{"formula": "NH2 on the α-cristobalite SiO2(101) facet with 4.9 Si–H bonds per nm²", "case": "associative (non-dissociative) adsorption at 0.61 nm⁻²", "xc": "r2SCAN+rVV10", "remark": "at best metastable, as a reacted form is lower in r2SCAN+rVV10", "shortest nonbonded H···O distance between adsorbate H and surface O [angstrom]": 2.48, "largest change in nitrogen-hydrogen bond length on adsorption [angstrom]": 0.001}
{"formula": "CH4 adsorption on GaAs(110) bearing Ga–OH and As–H terminations, one per top atom", "case": "associative (non-dissociative) adsorption at 0.74 nm⁻²", "xc": "r2SCAN+rVV10", "remark": "the surface is metastable, as it has a lower form", "shortest nonbonded H···O distance between adsorbate H and surface O [angstrom]": 2.58, "largest change in carbon-hydrogen bond length on adsorption [angstrom]": 0.003}